Computed values

## RuPt (space group No. 123), -1.6% biaxial strain in the (001) plane
PBEsol results
unit cell dimension a: 2.656 Å
unit-cell parameter c: 3.936 Å

## Ga8Se5S3 (space group No. 8)
HSE06@PBE results
calculated minimum direct band gap: 1.795 eV

## Pd2Ni3 (space group No. 139), neutral Vac_Ni (next to 4 Ni and 8 Pd), 25-site supercell
PBE results
average nearest-neighbor outward relaxation at the defect site: -0.011 Å
maximum displacement of a host atom from its unrelaxed position: 0.042 Å

## In4AlP3As2 (11-20) surface (space group No. 160), 4.2 Å thick film
PBE results
EA: 3.5 eV

## ZrTi2N3 (space group No. 139), Mn_Ti, 1/10 substitution
r2SCAN results
electronic density of states near the Fermi level (within about 0.4 eV): 0.362 states/eV per atom
spin polarization around the Fermi energy: -4.86 %
total spin moment m_s of the cell: 3.946 Bohr magnetons
largest local magnetic moment (spin contribution): 3.765 Bohr magnetons

## t-Te (0001) surface, 9.9 Å thick film
HSE06+D3(BJ) results
calculated bandgap energy: 0.0 eV
observed: bulk Te (hexagonal, P3121): band gap 0.33 eV

## InVC2 (space group No. 160)
PBEsol results
electron effective mass: 0.71 m_0

## NbWMo (space group No. 156), neutral Mo_Nb, 27-site supercell
PBEsol results
electronic density of states near the Fermi level (within about 0.4 eV): 0.495 states/eV per atom

## 6H-ZnS (10-10) surface, 10.9 Å thick film
PBE+rVV10L results
VBM depth below vacuum: 5.1 eV
observed: ZnS (phase not stated): ionisation energy 7.5 eV

## PtNiAl2 (space group P4/mmm), (110) surface, 8.4 Å film
PBEsol results
E_vac − E_F: 4.8 eV

## TiSi (space group Cmmm), (100) surface, 5.4 Å film
r²SCAN+rVV10 results
electronic density of states near the Fermi level (within about 0.2 eV): 0.781 states/eV per atom

## Ru2B3 (space group No. 194)
PET-MAD-S 1.6 (machine-learned potential) results
formation energy from the elements: -0.4 eV/atom

## Al2InGa2P3As2 (space group No. 8)
r2SCAN results
remark: doubtful
hole effective mass (harmonic mean over directions): 0.255 m_0

## KSbS2 (001) surface (space group No. 15), 8.9 Å thick film
PBE results
EA: 3.2 eV

## Cu2HfP2 (0001) surface (space group No. 164), 6.1 Å thick film
r2SCAN results
electronic density of states near the Fermi level (within about 0.2 eV): 0.166 states/eV per atom

## Cu2STe (space group No. 99), sheet, 2-layer
r2SCAN results
electronic density of states near the Fermi level (within about 0.2 eV): 0.621 states/eV per atom